Calculated properties

[HSE06] Cu2TiTe3 in C2/m: theoretical band-gap energy = 0.40 eV
[HSE06] Ca10(CO3)(PO4)6 in P1: theoretical band-gap energy = 7.06 eV
[r²SCAN+rVV10] C9H14Cl4 in P-1: theoretical band-gap energy = 4.75 eV
[HSE06] BiInSeS2 in P21/m: theoretical band-gap energy = 1.79 eV
[HSE06] HgPaI6 in C2/m: theoretical band-gap energy = 1.63 eV
[HSE06] RbCe(CO3)2 in C2/c: theoretical band-gap energy = 4.41 eV
[HSE06] PrCo(CN)6 in P63/mmc (remark: 4f levels left out): theoretical band-gap energy = 6.00 eV
[HSE06] BaSi2O4(OH)2·2H2O in P21/c: theoretical band-gap energy = 7.02 eV